First-principles data

Ga on As's site next to interstitial H in zinc-blende GaAs [F-43m] (charge -1, Cs symmetry, local vibrational mode: the 2nd highest of 3) was studied in r²SCAN (remark: the cell may be too small), where its mode kinetic energy fraction on the defect H equals 0.96, its fraction of the mode's kinetic energy on a Ga atom 1.62 Å from the defect's H atom equals 0.02 and its vibration angle of the defect's H atom from a ⟨111⟩ direction equals 18 °.
Ru diffusion along the Σ5 (210)[001] symmetric tilt grain boundary in fcc Rh was studied in RPBE (remark: the same calculation in r2SCAN missed its lab check; not relaxed in its magnetic state), where its segregation energy from the Rh lattice interior, most stable bulk site as reference (negative = stable segregation) equals -0.05 eV.
An O atom (bonded to 2 In, 1 Ga and 1 Zn; 2.92 Å from the defect) at interstitial H (charge -1; as H on metal; nearest metals Ga at 1.6 Å, In at 2.8 Å, In at 3.1 Å, In at 3.3 Å and Ga at 3.3 Å) in amorphous In-Ga-Zn-O (In:Ga:Zn = 4:1:1) was studied in r²SCAN (remark: such values missed their lab check; a learned potential made the glass; usually not the lowest form at this charge), where its nuclear quadrupole coupling constant C_Q of ¹⁷O equals 3.31 MHz and its EFG asymmetry parameter η equals 0.74.
An In atom (bonded to 6 O; to 5 O without the defect; 2.54 Å from the defect) at an O vacancy (charge +2; the missing O was bonded to 3 In; nearest metals In at 1.8 Å, In at 2.1 Å, In at 2.5 Å, In at 3.3 Å and Ga at 3.3 Å) in amorphous In-Ga oxide (In:Ga = 2:1) was studied in r²SCAN (remark: not checked against measurements; a learned potential made the glass; includes a lasting rearrangement of the glass; without the cell's charged background, about 0.2 eV higher per unit of positive charge; with the core hole its sign may differ), where its In 1s BE shift (initial state only) vs. mean In BE of the defect-free film equals 0.14 eV and its initial-state In 1s core-level shift (CLS) from the same atom's binding energy in the pristine structure equals -0.18 eV.
an antimony adatom on hafnium (0001) was studied in transition-state theory on r2SCAN+rVV10 with PBEsol's prefactor (remark: this method missed its lab check on barriers; the slab's magnetism may be an artefact; only a scale, as the barrier is under 3 kT), where its per-path rate constant for hopping in the lowest-barrier direction at 250 °C equals 1.5e+11 s⁻¹ and its per-path rate constant for hopping in the lowest-barrier direction at 400 °C equals 2.4e+11 s⁻¹.
an O vacancy near the interface of orthorhombic Hf₀.₅Zr₀.₅O₂(100) on amorphous Al₂O₃ (1.3 Å into the amorphous Al2O3 from interface 1, total charge 0, reaction: the O vacancy + H2 → 2 H on its cations) was studied in HSE06 + transition-state theory with a kT/h prefactor (remark: one path at one site in one model; not checked against measurements), where its log10 of the backward rate constant in s⁻¹, including ZPE correction, at 125 °C equals -14.6 and its log10 of the backward rate constant in s⁻¹, including ZPE correction, at 400 °C equals -3.1.
Within r2SCAN+rVV10, a single Re adatom on bare AlN(10-10) (remark: this method missed its lab check on barriers; assumes that the spin changes freely along the path; functionals disagree on its spin) is found to have a hopping diffusion barrier E_hop along the lowest-barrier direction of 0.249 eV and a hopping barrier in the direction with the second-lowest diffusion barrier of 1.441 eV.
An ordered monolayer of the alkene C12H7F17 (Si-H* + R-CH=CH2 → Si-CH2CH2R*, R = 1H,1H,2H,2H-perfluorodecyl) on Si(110), with one H on each top Si atom (3.19 molecules per nm², 2 per cell) was studied in r2SCAN+rVV10 on rev-vdW-DF2 geometries (remark: this kind of calculation missed its lab check; such changes were mostly too negative), where its change in work function after coating, taken as the vacuum-level step with band bending neglected equals 0.62 eV.
An O atom (bonded to 2 In and 1 Ga; 3.83 Å from the defect) at an O vacancy holding one H (charge +1; as H on metal; the missing O was bonded to 1 In and 2 Ga; nearest metals Ga at 1.9 Å, In at 2.1 Å, Ga at 2.4 Å, Zn at 2.8 Å and In at 3.6 Å) in amorphous In-Ga-Zn-O (In:Ga:Zn = 1:2:1) was studied in r²SCAN (remark: such values missed their lab check; a learned potential made the glass), where its nuclear quadrupole coupling constant C_Q of ¹⁷O equals 5.04 MHz and its EFG asymmetry parameter η equals 0.33.
Within HSE, O vacancy in the vicinity of the a-SiO₂/a-La₂O₃ interface (5.8 Å into the amorphous La₂O₃ from interface 2, site bonded to 3 La, EF at the VBM of amorphous La₂O₃, vs. O₂ molecules) (remark: one site in one model; a lower structure may be missing; not checked against measurements) is found to have an E_form(q = +2) of -2.28 eV.
Within LC-ωPBE-D3(BJ)/SMD//B3LYP-D4, aqueous Si-O scission with OH⁻ as the etching species (SiF₃-OSiH₃ cluster for SiO₂) (no additional explicit waters, 1 M etchant, associative pathway) (remark: this method missed its lab check; the change with temperature is unreliable; with so few waters the barrier may be far off) is found to have a common logarithm of the transition-state theory (TST) rate per bond per second in 1 molar etchant at 80 °C of -1.6.
Within r2SCAN+rVV10, rs-GaN with 8.33 cation% Be and 8.33 cation% Zr (fully relaxed Ga₄₀Be₄Zr₄N₄₈ supercell, one special quasi-random structure) is found to have an effective coordination number around N of 5.2 and a d_mean(N), bond length of 2.068 angstrom.